Crystal	Space group	Method	Total magnetic moment per atom [μ_B/atom]
Hf5PbSnB8	P3m1	r²SCAN	0.0